Computed values

O vacancy with added S near the amorphous HfO2/amorphous SiO2 interface, 0.3 Å into the amorphous HfO2 from interface 1; TASK (remark: one site in one model; a metastable level in HSE06; the glass itself may hold the carrier; the passivant doesn't stay bonded at the defect; includes a wider rearrangement of the stack; an unsure charge correction; the same calculation in HSE06 missed its lab check); (+5/+4) charge transition level above the VBM of amorphous HfO2 0.60 eV
Al on Hf's site near the interface of amorphous HfO2 on amorphous Al2O3, 5.5 Å into the amorphous HfO2 from interface 2, at a site bonded to 6 O; r²SCAN (remark: one site in one model; a metastable level in HSE06; the glass itself may hold the carrier; the same calculation in HSE06 missed its lab check); (0/-1) charge transition level above the VBM of amorphous HfO2 0.20 eV